Simulation summary

| Crystal | Symmetry | Theory | Centroid of the Sn-projected phonon DOS [cm^-1] | Centroid of the H-projected phonon DOS [cm^-1] | Centroid of the C-projected phonon DOS [cm^-1] | Centroid of the P-projected phonon DOS [cm^-1] | Centroid of the O-projected phonon DOS [cm^-1] |
|---|---|---|---|---|---|---|---|
| SnH5C2PO3 | No. 9 | r2SCAN+rVV10 | 124 | 1631 | 738 | 607 | 480 |